[r2SCAN+rVV10] lead diselenide(100) [I4/mcm, #140], 12.8 Å film: E_surf = 0.53 J/m²
[DFT-r2SCAN] FeRhPd(100) [P4/nmm, #129], 5.4 Å film: electronic DOS in a window of about ±0.2 eV centered on the Fermi energy = 0.701 states/eV per atom, spin polarization near the Fermi level = -19.90 %, largest on-site spin moment = 3.263 Bohr magnetons
[DFT-r2SCAN] ordered Sr1.5Ca1.5Sn5 [C2, #5]: average distance between Sr and its 9 nearest neighbours = 3.480 Å, average distance between Ca and its 9 nearest neighbours = 3.473 Å
[DFT (LDA)] InNH5OF4 [P-1, #2], neutral missing fluorine atom (v(F)) (site 1 of 4), 24-atom cell (remark: doubtful: the moment doesn't fit the electron count, so bands are partly filled on this k-mesh): total spin moment ms of the cell = 0.784 Bohr magnetons, largest on-site spin moment = 0.084 Bohr magnetons
[DFT-HSE06] V4Pd5, (001) film, about 7 Å thick: work function Φ = 4.25 eV
[DFT-PBEsol] SnGe2Si3N8 [Imm2]: theoretical widest DOS gap near the Fermi level EF = 2.209 eV, theoretical highest occupied to lowest unoccupied eigenvalue gap = 2.209 eV
[DFT-r2SCAN] TaPd7 [C2/m], neutral Pd vacancy (next to 10 Pd and 2 Ta), 32-atom cell: average outward movement of the atoms coordinating the defect site = -0.046 Å, max. displacement of host atoms = 0.105 Å
[HSE06+D3(BJ)] In4TeSe2S [Pm, #6]: average electron effective mass = 0.15 m₀
[DFT-PBEsol] Sn11Si [C2, #5]: formation energy from the elements = 0.07 eV atom⁻¹
[PET-OMat-S (machine-learned potential)] ScFeRuCP [Cmc21, #36]: modulus of rigidity (Hill average) = 74.12 GPa, aggregate Young's modulus Y (VRH) = 197.8 GPa, frequency of the highest optical mode at Γ in the computed cell = 954.5 cm-1, alloy formation enthalpy from the Cmcm parent compounds ScFe2CP and ScRu2CP = 23.87 meV atom⁻¹, ν_VRH = 0.335, longitudinal wave speed cL in a polycrystal = 6.866 km/s
[DFT-PBEsol] Zr6NbRh5(001) [Immm, #71], 13.7 Å film: theoretical VBM–CBM gap = 0.00 eV
[DFT-r2SCAN] Sr2VN3(001) [C2/c, #15], 6.1 Å film: ionization energy = 3.79 eV